formula, case, theory, remark, "log10 of the rate constant of crossing the barrier in s⁻¹ (from the adsorbed state, 300 °C)", "log10 of the rate constant of crossing the barrier in s⁻¹ (from the adsorbed state, 400 °C)"
α-cristobalite SiO2(101) with 4.9 single silanols per nm², "reaction O-SiMe2(OMe)* + O3 → O-SiMe(OMe)(OOOMe)* (oxidant's insertion; following O-H* + SiMe2(OMe)2 → O-SiMe2(OMe)* + MeOH; the grafted Si is bonded to one O of the surface), 1.63 nm² cell", transition-state theory on rev-vdW-DF2//r2SCAN+rVV10, not checked against measurements; a lower path may exist; one determinant describes ozone poorly, 3.1, 4.4